Si2H6* dissociation to SiH3SiH2* + H* on the (100) face of Ni-terminated δ-Ni2Si, axes chosen so that b < a < c, carrying 13.4 Si per nm², surface cell area 1.05 nm² / optB88-vdW//rev-vdW-DF2 (remark: the same calculation in rev-vdW-DF2 missed its lab check on clean surfaces' barriers; the surface itself rearranges; it binds differently on the clean surface) / ETS(covered) − ETS(clean), both relative to the gas phase 2.77 eV
decomposition of SiH(CH3)3* to Si(CH3)3* + H* over Mo(110) in the presence of coadsorbed cyclopentadienyl (Cp) at 2.3 nm⁻², surface cell area 1.75 nm² / optB88-vdW//rev-vdW-DF2 (remark: the same calculation in rev-vdW-DF2 missed its lab check on clean surfaces' barriers; the clean surface's value is doubtful; the clean surface's cell may differ in width) / ETS(covered) − ETS(clean), both relative to the gas phase -0.43 eV
SiH3N(CH3)2* dissociation into SiH2N(CH3)2* and H* on Si-terminated NiSi2(111) with 15.6 preadsorbed Ni atoms per nm², surface cell area 1.15 nm² / RPBE//rev-vdW-DF2 (remark: it binds differently on the clean surface) / ETS(covered) − ETS(clean), both relative to the gas phase -1.02 eV
H2* → 2 H* on PF3-precovered Ir(111) (2.9 PF3/nm²), surface cell area 1.03 nm² / optB88-vdW//rev-vdW-DF2 (remark: the same calculation in rev-vdW-DF2 missed its lab check on clean surfaces' barriers; a stray imaginary mode, so a lower structure may lie near; the saddle is mainly another motion than the bond's breaking; the clean surface's value is doubtful) / ETS(covered) − ETS(clean), both relative to the gas phase 0.01 eV
SiH4* dissociation into SiH3* and H* on Si-terminated Mo3Si(110) with 6.7 preadsorbed I atoms per nm², surface cell area 1.35 nm² / RPBE//rev-vdW-DF2 (remark: the layer rearranges into a higher form than its reference, and a lower one may exist; it binds differently on the clean surface) / ETS(covered) − ETS(clean), both relative to the gas phase 2.25 eV
the reaction Co(iPr-amd)2* → Co(iPr-amd)* + iPr-amd* on Si-terminated CoSi2(111) precovered with 6.1 Co per nm², 1.49 nm² cell, iPr-amd: N,N'-diisopropylacetamidinate / RPBE//rev-vdW-DF2 (remark: the clean surface was searched harder than the layer; DFT didn't follow the whole path; may be bound too weakly, as this method favours another spin; it binds differently on the clean surface) / ETS(covered) − ETS(clean), both relative to the gas phase -0.68 eV
the reaction WF6* → WF5* + F* on Si-terminated tetragonal WSi2(112) precovered with 3.2 N(CH3)2 per nm², 1.24 nm² cell / optB88-vdW//rev-vdW-DF2 (remark: the same calculation in rev-vdW-DF2 missed its lab check on clean surfaces' barriers; the clean surface's value is doubtful; it binds differently on the clean surface) / ETS(covered) − ETS(clean), both relative to the gas phase 0.04 eV
reaction Rh(acac)(cod)* → Rh(CH3C(O)CHC(CH2)O)(cod)* + H* on Rh(211) precovered with 1.1 acac per nm², 1.78 nm² cell, acac: acetylacetonate, cod: 1,5-cyclooctadiene / rev-vdW-DF2 (remark: this method missed its lab check on clean surfaces' barriers; the clean surface was searched harder than the layer) / ETS(covered) − ETS(clean), both relative to the gas phase 0.00 eV
Si2Cl6* splitting into 2 SiCl3* on Si-terminated TaSi2(10-12) precovered with 5.2 I per nm², surface cell area 1.53 nm² / optB88-vdW//rev-vdW-DF2 (remark: the same calculation in rev-vdW-DF2 missed its lab check on clean surfaces' barriers; only an estimate, as no saddle converged; it binds differently on the clean surface) / ETS(covered) − ETS(clean), both relative to the gas phase 1.42 eV
the reaction IrCl(CO)3* → Ir(CO)3* + Cl* on Si-terminated IrSi(011) (axes b < a < c) precovered with 7.6 CH3 per nm², 1.57 nm² cell / RPBE//rev-vdW-DF2 (remark: the saddle has no imaginary mode on a rigid slab; the surface itself rearranges; the layer rearranges into a higher form than its reference, and a lower one may exist; it binds differently on the clean surface) / ETS(covered) − ETS(clean), both relative to the gas phase 4.46 eV
reaction Ni(acac)2* + H* → Ni(acac)* + Hacac* on Al/Ni-terminated NiAl(110) precovered with 11.0 H per nm², 1.64 nm² cell, Hacac: acetylacetone (enol), acac: acetylacetonate / RPBE//rev-vdW-DF2 (remark: a lower path, on which other bonds change too, may exist; only an estimate, as no saddle converged; the clean surface's cell may differ in width; the clean surface's value is doubtful; it binds differently on the clean surface) / ETS(covered) − ETS(clean), both relative to the gas phase 0.46 eV
reaction SiH2I2* → SiH2I* + I* on Si-terminated NbSi2(10-12) precovered with 5.2 I per nm², surface cell area 1.53 nm² / RPBE//rev-vdW-DF2 (remark: a lower path, on which other bonds change too, may exist; it binds differently on the clean surface) / ETS(covered) − ETS(clean), both relative to the gas phase 2.21 eV
reaction Ru(hfac)2(CO)2* → Ru(hfac)2(CO)* + CO* on Ru(0001) precovered with 3.8 NH per nm², 1.59 nm² cell, hfac: hexafluoroacetylacetonate / RPBE//rev-vdW-DF2 / ETS(covered) − ETS(clean), both relative to the gas phase 0.47 eV
the reaction SiH2I2* → SiH2I* + I* on Si-terminated PtSi(011) (axes b < a < c) precovered with 3.8 CH3 per nm², 1.58 nm² cell / optB88-vdW//rev-vdW-DF2 (remark: the same calculation in rev-vdW-DF2 missed its lab check on clean surfaces' barriers; it binds differently on the clean surface) / ETS(covered) − ETS(clean), both relative to the gas phase -0.01 eV
the reaction Al(CH3)2Cl* → Al(CH3)Cl* + CH3* on Al/Sc-terminated Al3Sc(111) precovered with 10.3 Sc per nm², 1.16 nm² cell / optB88-vdW//rev-vdW-DF2 (remark: the same calculation in rev-vdW-DF2 missed its lab check on clean surfaces' barriers; the barrier may be too high, as the path starts above the reactants' lowest state; the clean surface's value is doubtful) / ETS(covered) − ETS(clean), both relative to the gas phase -1.36 eV
Cl loss from Al(CH3)2Cl* to give Al(CH3)2* and Cl* on the Al-terminated (110) facet of Al3Ti already carrying 17.1 Al adatoms per nm², surface cell area 1.4 nm² / RPBE//rev-vdW-DF2 (remark: the clean surface's value is doubtful) / ETS(covered) − ETS(clean), both relative to the gas phase 0.35 eV
AlH(CH3)2(ads) → AlH(CH3)(ads) + CH3(ads) on Al3Ta(110) (Al termination, Br precoverage 7.2 nm⁻²), surface cell area 1.4 nm² / r2SCAN+rVV10//rev-vdW-DF2 (remark: the same calculation in rev-vdW-DF2 missed its lab check on clean surfaces' barriers; the layer has a lower arrangement that the search missed; the surface itself rearranges; counts from the reactant's rearranged layer; the top may be too high, as its layer is in a higher form than the reactant's; may include a further rebuilding of the surface; it binds differently on the clean surface) / ETS(covered) − ETS(clean), both relative to the gas phase 0.60 eV
the reaction Ni(EtCp)2* → Ni(EtCp)* + (EtCp)* on Ni/Si-terminated NiSi(111) precovered with 2.6 H per nm², 1.54 nm² cell / rev-vdW-DF2 (remark: this method missed its lab check on clean surfaces' barriers; DFT didn't follow the whole path; the clean surface's value is doubtful) / ETS(covered) − ETS(clean), both relative to the gas phase 1.00 eV
the reaction SiHCl3* → SiHCl2* + Cl* on Si-terminated tetragonal MoSi2(112) precovered with 6.5 Br per nm², 1.24 nm² cell / r2SCAN+rVV10//rev-vdW-DF2 (remark: the same calculation in rev-vdW-DF2 missed its lab check on clean surfaces' barriers; the layer has a lower arrangement that the search missed; the barrier may be too high, as the path starts above the reactants' lowest state; the surface itself rearranges; counts from the reactant's rearranged layer; the top may be too high, as its layer is in a higher form than the reactant's; it binds differently on the clean surface) / ETS(covered) − ETS(clean), both relative to the gas phase 1.71 eV
CoH(PF3)4* + H* → Co(PF3)4* + H2* on Co/Si-terminated CoSi(100) with 10.2 H/nm² precoverage, surface cell area 1.56 nm² / RPBE//rev-vdW-DF2 (remark: the clean surface's cell may differ in width) / ETS(covered) − ETS(clean), both relative to the gas phase 0.65 eV
reaction SiH3CH3* → CH3* + SiH3* on Si-terminated MnP-type RhSi(011) (axes b < a < c) precovered with 8.8 CH3 per nm², surface cell area 1.58 nm² / RPBE//rev-vdW-DF2 (remark: the layer has a lower arrangement that the search missed; counts from the reactant's rearranged layer; the top may be too high, as its layer is in a higher form than the reactant's; the search may have missed a lower arrangement of the layer; only an estimate, as no saddle converged; it binds differently on the clean surface) / ETS(covered) − ETS(clean), both relative to the gas phase 2.29 eV
the reaction AlCl3* → AlCl2* + Cl* on Al/Ir-terminated IrAl(110) precovered with 3.9 Al per nm², 1.02 nm² cell / r2SCAN+rVV10//rev-vdW-DF2 (remark: the same calculation in rev-vdW-DF2 missed its lab check on clean surfaces' barriers; the clean surface's value is doubtful) / ETS(covered) − ETS(clean), both relative to the gas phase 0.54 eV
reaction Cu(hfac)(vtms)* → Cu(CF3C(O)CC(CF3)O)(vtms)* + H* on Al-terminated θ-CuAl2(001) precovered with 13.7 H per nm², 1.83 nm² cell, hfac: hexafluoroacetylacetonate, vtms: vinyltrimethylsilane, SiC5H12 / optB88-vdW//rev-vdW-DF2 (remark: the same calculation in rev-vdW-DF2 missed its lab check on clean surfaces' barriers; the barrier may be far too high, as the path may not begin at the reactant's lowest pose; the surface itself rearranges; the layer rearranges into a higher form than its reference, and a lower one may exist; may include a further rebuilding of the surface; the clean surface was searched harder than the layer; it binds differently on the clean surface) / ETS(covered) − ETS(clean), both relative to the gas phase 2.03 eV
reaction RuCp2* + H* → Ru(Cp)* + CpH* on Al-terminated RuAl(100) precovered with 16.1 H per nm², surface cell area 1.61 nm² / optB88-vdW//rev-vdW-DF2 (remark: the same calculation in rev-vdW-DF2 missed its lab check on clean surfaces' barriers; the clean surface's value is doubtful; DFT didn't follow the whole path; it binds differently on the clean surface; the clean surface's cell may differ in width) / ETS(covered) − ETS(clean), both relative to the gas phase -1.49 eV